PBEsol + Boltzmann transport run on flat, uncovered fcc-Cu(310) surface without adsorbates, primitive surface unit cell (remark: the same calculation in r2SCAN missed its lab check) finished: fraction of drift momentum lost in surface scattering, 1 - p (0 if specular) = 0.489, dρ/d(1/t) per surface in the thick-film limit, averaged over transport directions = 6.05 μΩ cm nm, Δρ·d per surface, thick-film limit, I ∥ [001] = 6.27 μΩ cm nm, Δρ·d per surface, thick-film limit, I ∥ [1-30] = 5.84 μΩ cm nm, complement of the specularity parameter, 1 - p, before structural relaxation (0 for specular scattering) = 0.495, Δρ·d per surface, thick-film limit, p = 0 = 12.38 μΩ cm nm